{"formula": "3C-SiC", "sg": "F-43m", "case": "H on C's site, charge +1, H relaxed off the site, like an interstitial beside a vacancy, no free-carrier scattering, 1e20 defects/cm³", "xc": "HSE06 (partly with r2SCAN force constants) + T-matrix and Boltzmann transport", "remark": "the same calculation in r2SCAN missed its lab check on dopants that give free carriers; may not be converged in the phonon mesh; from a small supercell, whose images affect the defect strongly", "lattice thermal conductivity at 300 K (with only the defect's mass change) [W/(m K)]": 511}